MFM capacitor of tetragonal (P4mm) KNbO$_{3}$ (001) with its Rh-terminated RhAl(001) top and bottom electrodes shorted, single-domain NbO$_{2}$-terminated slab, 17 cation layers thick, CsCl-type RhAl constrained to the slab's in-plane lattice, abrupt contacts, polarization directed away from the contact where layer numbering starts / r2SCAN+rVV10 (remark: not checked against measurements; the electrode is strained by up to 5.6%) / out-of-plane polar cation-anion offset in cation plane 13 0.11 Å / out-of-plane polar cation-anion offset in cation plane 14 0.06 Å / out-of-plane polar cation-anion offset in cation plane 15 0.07 Å / out-of-plane polar cation-anion offset in cation plane 16 0.01 Å / out-of-plane polar cation-anion offset in cation plane 17 0.08 Å
short-circuited SrRuO$_{3}$/BaTiO$_{3}$/SrRuO$_{3}$ (001) capacitor with a tetragonal P4mm film and RuO$_{2}$-terminated electrodes, 13 cation planes thick, ending in BaO, cubic perovskite SrRuO3 strained to fit the film, abrupt single-domain model, planes counted from the interface that the polarization points away from / r2SCAN+rVV10 (remark: not checked against measurements) / out-of-plane polar cation-anion offset in cation plane 13 0.08 Å